First-principles data

crystal & symmetry & system & theory & remark & result & experimental value \\
\hline
ScGaAl4N6 & Cm & - & PET-OMAD-S+D3(BJ) (machine-learned potential) & without LO-TO splitting & highest optical phonon frequency at Γ 792 cm^-1 & - \\
MoNb3O8 & Cm & 6 GPa & r2SCAN & - & DOS within ~0.4 eV of E_F 0.228 states/eV per atom & - \\
Nb3V3Ru2 & R3m & - & r2SCAN+rVV10 & - & mean atomic volume 15 A^3/atom & - \\
LiFePO4 & I-4 & spins ferromagnetic & PBEsol & - & unit cell dimension a 4.309 Å; lattice parameter c 8.994 Å; mass per unit volume 3.138 g/cc; mean distance to the closest neighbouring atom 1.675 Å & LiFePO4 (triphylite, Pnma): density = 3.6 g/cm³ \\
NbCrAlC & P-6m2 & +0.8% equibiaxial strain in (11-20) & PET-OMAD-S (machine-learned potential) & - & mean atomic volume 13 A^3/atom & - \\
LiFeC2O6 & R32 & - & PBE & - & magnetic moment per atom 0.5 μ_B/atom & - \\
TlGa3AlP5 & R3m & - & PBEsol & - & mean atomic volume 21 A^3/atom & - \\
Cs3BrI2 & C2/m & - & PET-OMAD-S (machine-learned potential) & - & G_H 7.63 GPa; E_Hill 19.13 GPa & - \\
Pb3Sn2ZnSe6 & P4mm & - & PBEsol & - & ΔE_f -0.4 eV per atom & - \\
HfTaSn2S8 & - & isolated sheet, under an in-plane biaxial strain of +0.75% & PET-OMat-S (machine-learned potential) & - & total energy per atom referenced to zero strain 1.107 meV/atom; mean in-plane 2D stress (positive = tensile) 0.595 N/m & - \\
Ta2NbRu3 & P4/mmm & - & r2SCAN & - & ΔE_f -0.3 eV per atom & - \\
Ca2TaSnO6 & P4/mmm & 2.5 GPa & r2SCAN+rVV10 & - & calculated E_gap 0.0 eV & - \\
NiClI & - & isolated sheet & PBE & - & magnetic moment per atom 0.7 μ_B/atom & - \\
InVC2 & R3m & - & PET-OMat-S (machine-learned potential) & - & mean atomic volume 14 A^3/atom & - \\
hexagonal-diamond Ge & P63/mmc & - & PET-MAD-S 1.6 (machine-learned potential) & - & G_H 37.99 GPa; E_Hill 94.01 GPa; C11 114.6 GPa; C12 38.59 GPa; C13 22.76 GPa; C33 139.2 GPa & Ge (Fd-3m): shear modulus = 53.82 GPa (298 K, quasi-isotropic), Young's modulus = 138 GPa \\
Bi2FeAlO6 & R3 & +2% equibiaxial strain in (0001) & r2SCAN & not the ground state & unit cell dimension a 5.592 Å; lattice parameter c 13.52 Å; mass per unit volume 8.120 g/cc; mean distance to the closest neighbouring atom 1.998 Å; shortest Al nearest-neighbour distance 1.894 Å; largest Al–ligand distance in the first coordination shell 2.005 Å & - \\